At the r2SCAN meta-GGA level, Zn<sub>2</sub>Sn<sub>2</sub>SbP<sub>3</sub> [C2] shows a mass density of 4.919 g/cc, an average nearest-neighbor distance of 2.450 Å, a cell length a of 13.01 Å, a b-axis lattice constant of 5.811 Å, a unit-cell parameter c of 5.821 Å and a conventional unit cell angle β of 116.6 degrees. At the r2SCAN meta-GGA level, Zr2Pt2GaP [I-42d] shows a mass density of 9.720 g/cc, an average nearest-neighbor distance of 2.643 Å, a cell length a of 6.108 Å, a unit-cell parameter c of 12.33 Å and a mean P-site bond distance (CN = 4) of 2.629 Å. According to r2SCAN meta-GGA, Ag2HgGaF6 [C2/m] has a mass density of 7.380 g/cc, a cell length a of 7.439 Å, a b-axis lattice constant of 7.673 Å, a unit-cell parameter c of 5.151 Å, a conventional unit cell angle β of 113.3 degrees and a mean Hg-site bond distance (CN = 2) of 2.462 Å. According to r2SCAN meta-GGA, V<sub>2</sub>CrMo<sub>2</sub> [I4mm] has a mass density of 8.360 g/cc, an average nearest-neighbor distance of 2.597 Å, a mean bond length at the Cr site for 8-fold coordination of 2.582 Å and a mean bond length at the Mo site for 8-fold coordination of 2.621 Å.